Q: What does ωB97M-V//ωB97X-D3(BJ) give for the gas-phase dissociation Ni(CO)2(thf) → Ni(CO)(thf) + CO (thf: tetrahydrofuran) (remark: not checked against measurements)?
A: The bond strength (BDE, 0 K) is 1.14 eV.

Q: What does PBE0-D3(BJ)//ωB97X-D3(BJ) give for the gas-phase dissociation InMeF → InMe + F (remark: not checked against measurements)?
A: The bond strength (BDE, 0 K) is 3.62 eV.